DFT results

Crystal & Symmetry & Functional & Mean nearest-neighbour (NN) distance of potassium for a coordination number of 10 [Å] \\
\hline
CsKZnSiTe4 & I222 & HSE06 & 3.772 \\
Br2ClI3KRbZr & P1 & r²SCAN & 3.819 \\
KRbGeAs2 & Ima2 & HSE06 & 3.656 \\
CsKAgF5 & Pmmm & r²SCAN & 2.948 \\